DFT-LDA run on MgHgSe2 [R3m], +2% biaxial strain in the (10-10) plane, other dimensions held finished: mean distance to the closest neighbouring atom = 2.605 angstrom, shortest center-to-vertex distance in the Hg coordination polyhedron = 2.650 angstrom, longest Hg bond length in the first coordination shell = 2.666 angstrom
GGA-PBEsol run on Ta3Sn [P6_3/mmc], on the lattice of V3Sn finished: mean distance to the closest neighbouring atom = 2.733 angstrom, average distance from the Ta site to its 12 nearest neighbors = 2.768 angstrom
GGA-PBEsol run on ScH2 [Fm-3m], on the lattice of LuH2 finished: mean distance to the closest neighbouring atom = 2.149 angstrom, average distance from the Sc site to its 8 nearest neighbors = 2.149 angstrom
GGA-PBE run on GeSi6C7 [R3m], +1% uniaxial strain along [11-20], other dimensions held finished: mean distance to the closest neighbouring atom = 1.904 angstrom, shortest center-to-vertex distance in the C coordination polyhedron = 1.885 angstrom, longest C bond length in the first coordination shell = 2.006 angstrom
GGA-PBE run on Cd3HgZn2Se6 [P3m1], +1.5% biaxial strain in the (0001) plane, other dimensions held finished: mean distance to the closest neighbouring atom = 2.607 angstrom, shortest center-to-vertex distance in the Hg coordination polyhedron = 2.702 angstrom, longest Hg bond length in the first coordination shell = 2.718 angstrom
r²SCAN run on ZnSn3O4, sheet finished: mean distance to the closest neighbouring atom = 2.086 angstrom, z_max − z_min of the atomic positions = 2.382 angstrom, lattice parameter along the a axis = 3.981 angstrom, b-axis length = 7.317 angstrom, average distance from the Zn site to its 4 nearest neighbors = 1.996 angstrom
GGA-PBEsol run on CoAgCuAl [I-4m2], +2% biaxial strain in the (001) plane, other dimensions held finished: mean distance to the closest neighbouring atom = 2.639 angstrom, shortest center-to-vertex distance in the Ag coordination polyhedron = 2.639 angstrom, longest Ag bond length in the first coordination shell = 2.695 angstrom
GGA-PBEsol run on ordered LiTa0.5Nb0.5O3 [I4mm], +1.5% biaxial strain in the (001) plane, other dimensions held finished: mean distance to the closest neighbouring atom = 1.940 angstrom, shortest center-to-vertex distance in the Li coordination polyhedron = 2.091 angstrom, longest Li bond length in the first coordination shell = 2.091 angstrom
GGA-PBEsol run on In2GaBi3 [C222], +1.6% biaxial strain in the (100) plane, other dimensions held finished: mean distance to the closest neighbouring atom = 3.059 angstrom, shortest center-to-vertex distance in the In coordination polyhedron = 3.068 angstrom, longest In bond length in the first coordination shell = 3.898 angstrom
r²SCAN run on CsMgI3 [P6_3/mmc], on the lattice of CsMnI3 finished: mean distance to the closest neighbouring atom = 3.162 angstrom, average distance from the Mg site to its 6 nearest neighbors = 2.917 angstrom
r²SCAN+D3(BJ) run on ordered W0.5Mo0.5PI [Pmc2_1], -4.5% biaxial strain in the (010) plane, other dimensions held finished: mean distance to the closest neighbouring atom = 2.518 angstrom, shortest center-to-vertex distance in the P coordination polyhedron = 2.402 angstrom, longest P bond length in the first coordination shell = 2.814 angstrom
GGA-PBE run on ordered PbHf0.5Zr0.5O3 [P4/mmm], on the lattice of Pb2HfTiO6 finished: mean distance to the closest neighbouring atom = 2.202 angstrom, average distance from the Zr site to its 6 nearest neighbors = 2.038 angstrom
GGA-PBEsol run on CsCl-type LiHg, +1.5% uniaxial strain along [110], other dimensions held finished: mean distance to the closest neighbouring atom = 2.835 angstrom, shortest center-to-vertex distance in the Li coordination polyhedron = 2.835 angstrom, longest Li bond length in the first coordination shell = 2.863 angstrom
GGA-PBE run on Ag2CeAs2 [P-3m1], -1.5% biaxial strain in the (10-10) plane, other dimensions held finished: mean distance to the closest neighbouring atom = 2.716 angstrom, shortest center-to-vertex distance in the As coordination polyhedron = 2.666 angstrom, longest As bond length in the first coordination shell = 2.933 angstrom
GGA-PBEsol run on GaBO2S [Ima2], +1.2% shear strain between [010] and [001] finished: mean distance to the closest neighbouring atom = 1.668 angstrom, shortest center-to-vertex distance in the B coordination polyhedron = 1.366 angstrom, longest B bond length in the first coordination shell = 1.411 angstrom
GGA-PBE run on MoPdGe [P-62m], +3% biaxial strain in the (10-10) plane, other dimensions held finished: mean distance to the closest neighbouring atom = 2.545 angstrom, shortest center-to-vertex distance in the Ge coordination polyhedron = 2.442 angstrom, longest Ge bond length in the first coordination shell = 2.711 angstrom